First-principles data

a single Ni adatom on W(110) under 1.5% of biaxial compression; r²SCAN+rVV10; distance to the nearest W atom (at its lowest site): 2.39 Å; height above the clean surface's outermost atom (at its lowest site): 1.79 Å; Bader charge (at its lowest site): -0.36 e; magnitude of its Hirshfeld spin moment (at its lowest site): 0.00 μB